crystal  system  method  remark  diffusion barrier of the P_RhV_Rh pair along [-101] [eV]  diffusion barrier of the P_RhV_Rh pair along [1-21] [eV]  diffusion barrier of the P interstitial or interstitialcy along [-101] [eV]  diffusion barrier of the P interstitial or interstitialcy along [1-21] [eV]
P diffusion along the coincidence interface of Rh(111) with Al-terminated α-Al2O3(0001)  matched at 3:1 surface cells, rotated by 30°, Al2O3 strained by -2.2% and -2.2%  r²SCAN  this method missed its lab check; an idealized interface; the cell's two interfaces act on each other across the thin layer  0.81  0.81  0.95  0.95